First-principles data

Neutral U_Bi in UBiTe (space group P4/nmm) (24-atom supercell) was studied in GGA-PBEsol, where its mean outward shift of the defect site's first shell of neighbours equals -0.091 Å and its largest shift of a host atom equals 0.136 Å.
Within r²SCAN, neutral V_In (14-fold site) in SrAg4In8 (space group C2/m) (26-atom supercell) is found to have a mean outward shift of the defect site's first shell of neighbours of -0.068 Å and a largest shift of a host atom of 0.333 Å.